Simulation summary

reaction Ir(acac)* → Ir* + acac* on Ir(111), acac: acetylacetonate by harmonic transition-state theory on optB88-vdW//rev-vdW-DF2 (remark: the same calculation in rev-vdW-DF2 missed its lab check on barriers) → decadic logarithm of the forward rate coefficient in s⁻¹ at 200 °C 1.5, decadic logarithm of the forward rate coefficient in s⁻¹ at 300 °C 3.7, decadic logarithm of the forward rate coefficient in s⁻¹ at 400 °C 5.2, base-10 logarithm of the per-site reverse rate constant in s⁻¹ at 300 °C and unit coverages 8.6
the reaction Mo(cyclo[C(CHCH3)CHCHCHCHCH])* → Mo* + cyclo[C(CHCH3)CHCHCHCHCH]* on Mo(321) by harmonic transition-state theory on optB88-vdW//rev-vdW-DF2 (remark: the same calculation in rev-vdW-DF2 missed its lab check on barriers; no saddle, as the path falls straight to the products) → decadic logarithm of the forward rate coefficient in s⁻¹ at 200 °C 10.2, decadic logarithm of the forward rate coefficient in s⁻¹ at 300 °C 10.6, decadic logarithm of the forward rate coefficient in s⁻¹ at 400 °C 10.9, base-10 logarithm of the per-site reverse rate constant in s⁻¹ at 300 °C and unit coverages 8.8